Simulation summary

Task: estimate the r²SCAN result for IrSbS (Pca21).
Answer: elastic stiffness constant C11 317 GPa, elastic stiffness constant C12 70.5 GPa, elastic stiffness constant C13 70.0 GPa, elastic stiffness constant C22 329 GPa, elastic stiffness constant C23 70.4 GPa and elastic stiffness constant C33 313 GPa